First-principles data

trigonal Ti6NO in P-31c, no. 163
functional: r²SCAN
heat of formation: -1.31 eV per atom

tetragonal Zr4AuIn3 in P4/mmm, no. 123
functional: GGA-PBEsol
density of states within about 0.4 eV of the Fermi energy: 0.670 states/eV per atom

monoclinic ZrTiGeSi3 (100) in C2, no. 5, 4.3 Å film
functional: r²SCAN
surface energy γ: 1.37 J m⁻²

tetragonal Pb4MgSeS4 in I4/m, no. 87
functional: PET-MAD-S 1.6 (machine-learned potential)
compression modulus: 48 GPa

monoclinic Bi3Te2Se2 in C2/m, no. 12, Br_Se, 25% Br
functional: GGA-PBEsol
a-axis lattice constant: 14.09 Å
b: 4.487 Å
cell length c: 7.273 Å
average distance from the impurity site to the 5 nearest atoms: 3.160 Å
atomic volume change ΔΩ/Ω_0: 1.608 %

trigonal Ca2LaSe3 in P-3m1, no. 164, P_Se (next to 3 Ca and 3 La), 1 in 12
functional: AM05
remark: doubtful: it includes the strain energy of another functional's geometry
substitution energy E_sub: 0.83 eV

rhombohedral Ta2NbP3 in R32, no. 155
functional: r²SCAN
heat of formation: -1.05 eV per atom

tetragonal AgCu (100) in P4/nmm, no. 129, 4.3 Å film
functional: r²SCAN
density of states within about 0.2 eV of the Fermi energy: 0.250 states/eV per atom

hexagonal MgYAl in P63/mmc, no. 194
functional: r2SCAN+SOC
density of states within about 0.2 eV of the Fermi energy: 0.294 states/eV per atom

TaO in Pm-3m, Mo substituting for Ta, 1 in 12
functional: HISS
density of states within about 0.4 eV of the Fermi energy: 0.144 states/eV per atom
spin polarization near E_F: -2.12 %
total spin magnetic moment of the cell: 0.943 Bohr magnetons
maximum site-projected spin moment: 0.835 Bohr magnetons

Sr2Ag3InGa4 in P-4m2, neutral Sr vacancy, 30-atom cell
functional: HLE17
density of states within about 0.4 eV of the Fermi energy: 0.513 states/eV per atom

cubic HfMn4Al in F-43m, no. 216, neutral Vac_Al, 24-atom cell
functional: GGA-PBEsol
density of states within about 0.4 eV of the Fermi energy: 1.306 states/eV per atom

tetragonal RhGaO4 (110) in I41md, no. 109, 11.2 Å film
functional: GGA-PBEsol
density of states within about 0.2 eV of the Fermi energy: 0.597 states/eV per atom

tetragonal MnAlSi (100) in P4/nmm, no. 129, 9.5 Å film
functional: r²SCAN
magnetic moment: 0.83 μB/atom

tetragonal Ga2SnBi2 in I4/mmm, no. 139
functional: MACE-MPA-0 (machine-learned potential)
C11: 36.39 GPa
C12: 40.24 GPa
C13: 36.83 GPa
C33: 51.58 GPa
C44: -6.61 GPa

VP4, (001) slab, about 8 Å thick, with Sb for the outermost P
functional: LDA
density of states within about 0.2 eV of the Fermi energy: 0.440 states/eV per atom

Ga2AlB3As6 in Cm, neutral B interstitial, 48-atom cell
functional: PBE0-1/3
computed widest gap in the density of states around E_F: 1.452 eV
computed energy gap between occupied and unoccupied states: 1.452 eV
total spin magnetic moment of the cell: 1 Bohr magnetons
maximum site-projected spin moment: 0.202 Bohr magnetons

geikielite (MgTiO3) in R-3, Cu substituting for Ti, 7.14% Cu
functional: r²SCAN
a-axis lattice constant: 5.049 Å
cell length c: 13.87 Å
average distance from the impurity site to the 6 nearest atoms: 1.961 Å
atomic volume change ΔΩ/Ω_0: -0.271 %

tetragonal Y2BiO2 in I4/mmm, no. 139, Ta_Bi, 1 in 5
functional: r²SCAN
substitution energy E_sub: 4.60 eV

Pt5Cu7 in P3m1, Li substituting for Cu (site 6 of 7), 14.3% Li
functional: GGA-PBEsol
density of states within about 0.4 eV of the Fermi energy: 0.490 states/eV per atom

triclinic InCuGa2O4 in P-1, no. 2, Br_O (site 2 of 4), 1 in 16
functional: PBEsol+DMFT
largest long-lived d-shell local moment in the paramagnetic state: 0.011 Bohr magnetons
largest instantaneous d-shell magnetic moment: 0.345 Bohr magnetons

tetragonal Ga2S2Te in I41md, no. 109, Fe_Ga, 1 in 16
functional: GGA-PBEsol
total spin magnetic moment of the cell: 5 Bohr magnetons
maximum site-projected spin moment: 3.366 Bohr magnetons

tetragonal Cr8Ru (110) in I4/mmm, no. 139, 18.1 Å film
functional: r²SCAN
E_vac − E_F: 4.99 eV

CdHg4S5 in Cm
functional: Stillinger-Weber (force field)
isotropic shear modulus μ (Hill approximation): 27.22 GPa
isotropic Young's modulus in the Voigt–Reuss–Hill (VRH) scheme: 71.91 GPa
isotropic Poisson ratio (VRH): 0.321
polycrystalline longitudinal sound velocity: 3.808 km/s
transverse elastic wave velocity in the polycrystal: 1.955 km/s
Debye temperature from elastic constants: 222.7 K

tetragonal CaZn3Al (100) in I4mm, no. 107, 8.3 Å film
functional: SOGGA
E_vac − E_F: 3.75 eV

tetragonal AuAg2Sn (100) in I-4m2, no. 119, 8.6 Å film
functional: r2SCAN+rVV10
surface energy γ: 1.02 J m⁻²

monoclinic Ca3Pd2Au7 in C2/m, no. 12
functional: GGA-PBEsol
remark: doubtful: it relaxed to a cell whose proportions differ from the given one's by over 8%
lowest optical phonon frequency at Γ (imaginary shown as negative): 35.79 1/cm

monoclinic SrGe2I6 in C2/m, no. 12
functional: LDA
remark: doubtful
directional harmonic mean hole mass ⟨1/m_h*⟩⁻¹: 1.164 m_0

BaTeO4 in P21/c, H substituting for O (site 3 of 4), 1 in 32
functional: r²SCAN
remark: doubtful
computed widest gap in the density of states around E_F: 1.261 eV

triclinic LiC2HO2 (010) in P-1, no. 2, 14.1 Å film
functional: N12
surface energy γ: 0.26 J m⁻²

orthorhombic In2GaN3 in C2221, no. 20
functional: HSE06
computed widest gap in the density of states around E_F: 1.147 eV
computed energy gap between occupied and unoccupied states: 1.147 eV

monoclinic In3Al2PSb4 in Cm, no. 8
functional: HSE06
computed widest gap in the density of states around E_F: 0.787 eV
computed energy gap between occupied and unoccupied states: 0.787 eV